With LDA, we obtain for Fe3CoPt2 (P2/m) (biaxial ε∥ = -3.6%, (010) plane) a density of states within about 0.2 eV of the Fermi level of 0.628 states/eV per atom, a spin polarisation near the Fermi level of -36.98 % and a largest spin moment on one atom of 2.723 μB.